Calculated properties

ErSiBO5 in P21/c was studied in r²SCAN, where its modulus of elasticity in shear equals 92 GPa and its elastic modulus equals 232 GPa. Within r²SCAN+rVV10, Bi2MgTe4 (bismuth magnesium telluride) in C2/m is found to have a modulus of elasticity in shear of 17 GPa and an elastic modulus of 43 GPa.